Computed values

crystal & symmetry & system & functional & remark & E_form [eV] \\
\hline
AlIn6Sb7 & R3, No. 146 & point defect V(Sb)^{0} (site 3 of 3), 42-atom supercell, referenced to the pure elements & PBEsol & doubtful & 2.5 \\
Au4Ca3Zn7 & P-1, No. 2 & point defect Zn(Au)^{0} (5-fold site), 28-atom supercell, referenced to the pure elements & r2SCAN+SOC & doubtful: it includes the strain energy of another functional's geometry & 1.0 \\
Cr2Te4Zn & Fd-3m, No. 227 & point defect Zn(Cr)^{0}, 28-atom supercell, referenced to the pure elements & r2SCAN+rVV10 & - & 0.9 \\
GeV6W & Amm2, No. 38 & point defect Vac(V)^{0} (site 1 of 4), 32-atom supercell, referenced to the pure elements & PBEsol & - & 2.7 \\